isolated AlN(10-10) slab of 6 cation planes built from the P6_3mc wurtzite phase, 1 Sc_Al in a bare 3×2 cell of 92 Å², dopants in the innermost layers / r²SCAN+rVV10 (remark: not checked against measurements) / average ECN of Sc: 4.0 / avg. bond length (Sc): 2.045 Å / mean Sc Bader charge: 1.87 e / change in bond vectors far from the dopant atoms (mean): 0.01 Å
a-InGaZnO (In:Ga:Zn = 3:2:1), O atom (bonded to 1 In and 2 Ga; 3.68 Å from the defect) at an O vacancy (charge 0; the missing O was bonded to 1 In and 2 Ga; nearest metals In at 1.7 Å, Ga at 1.8 Å, Ga at 2.6 Å, Ga at 3.1 Å and In at 3.8 Å) / r²SCAN (remark: not checked against measurements; a learned potential made the glass; with the core hole its sign may differ) / initial-state O 1s core-level shift (CLS) from the mean O binding energy in the defect-free film: -0.16 eV / initial-state contribution to the O 1s binding energy shift, referenced to the same atom with no defect present: 0.38 eV
CH3 adsorbed on Si-terminated NiSi2(111) precovered with 15.6 Ni per nm², 1.15 nm² cell / rev-vdW-DF2 / d(C_ads–Ni_surf), shortest: 1.95 Å / r(C–H) within the adsorbate: 1.10 Å
the aqueous cleavage of the Si-O bond of Si(NH2)(OH)2-OSiH3 (a cluster model of silicon oxynitride) by H2PO4⁻, 3 further explicit waters, etchant at 1 mol/L, an alternative to the lowest path found, associative path / r²SCAN-D4/SMD//B3LYP-D4 (remark: this method missed its lab check) / free energy of activation ΔG_act (25 °C, max. rise from reactants or any prior minimum): 76.4 kJ/mol
AuAl2 (Fm-3m), free-standing 0.47 nm diameter [110] nanowire, 4 atoms per repeat, as Al3Au / RPBE on rescaled r²SCAN geometries (remark: partly reconstructed from the ideal cut) / electronic density of states at the Fermi energy, N(E_F): 0.492 states/(eV atom)
SiO2/Al0.25Ga0.75N system (polar Al0.25Ga0.75N orientations), Ga atom (bonded to 4 N at 1.95 to 1.97 Å; 3.5 Å from the defect's centre; 3.9 Å into the Al0.25Ga0.75N from the interface at the N face (000-1) of Al0.25Ga0.75N) at interstitial H (charge +1; 5.1 Å into the Al0.25Ga0.75N from the interface at the N face (000-1) of Al0.25Ga0.75N) in a stack / HSE06 (remark: one small model of the interface) / ground-state Ga partial charge from intrinsic atomic orbitals: 0.85 e
Ir(111), with a quarter layer of O in fcc hollows (2×2), band of the bend of CH bonded to two C and Ru (mixed with the C-C stretch of CH bonded to two C and Ru; the 4th highest in wavenumber of 6 such; 6 modes per cell) at the reacting site after the step Ru(EtCp)2 → C14H17Ru* + H* (Ru(EtCp)2 dissociates at a C-H bond of an ethyl's CH3), 1.0 nm² surface cell / r²SCAN+rVV10 (remark: not checked against measurements; the product may have lower forms) / IR band intensity per simulation cell (electric field along the surface normal): 2.9 km/mol
zinc-blende SiGe (F-43m), Cr on Si's site, an ordered alloy, charge 0, spin 1, about Td symmetry / HSE06 (remark: may be spin-contaminated) / sum of Cr atomic spin populations: 3.56 electrons / sum of Ge atomic spin populations: -1.16 electrons / sum of Si atomic spin populations: -0.41 electrons
gaseous Zn(dmp)2, name: bis(3-dimethylaminopropyl)zinc / r²SCAN-D4//ωB97X-D3(BJ) (remark: not checked against measurements) / vertical ionization energy: 7.05 eV / adiabatic ionization energy: 6.30 eV
a-InGaZnO (In:Ga:Zn = 1:3:6), Zn atom (bonded to 4 O; 3.15 Å from the defect) at interstitial H (charge +1; as a hydroxyl; nearest metals Zn at 2.4 Å, Zn at 2.4 Å, Zn at 2.5 Å, In at 2.8 Å and Ga at 2.8 Å) / r²SCAN (remark: not checked against measurements; a learned potential made the glass; includes a lasting rearrangement of the glass; without the cell's charged background, about 0.2 eV higher per unit of positive charge; with the core hole its sign may differ) / initial-state Zn 1s core-level shift (CLS) from the mean Zn binding energy in the defect-free film: -0.41 eV / initial-state contribution to the Zn 1s binding energy shift, referenced to the same atom with no defect present: -0.16 eV
N2O adsorbed on the Rh(111) surface with 1.9 preadsorbed Cp ligands per nm², supercell area of 1.57 nm² / r²SCAN+rVV10//rev-vdW-DF2 (remark: the same calculation in rev-vdW-DF2 missed its lab check on clean surfaces; the slab's lower magnetic state isn't used) / adsorption energy ΔE_ads (exothermic negative): -0.94 eV
WSi2 (I4/mmm), interstitial C, most stable site, C next to 3 Si and 2 W, C taken from CH4 with release of H2 / r²SCAN (remark: not checked against measurements) / E_sol (no ZPE): 6.10 eV / ZPE-corrected solution energy: 5.56 eV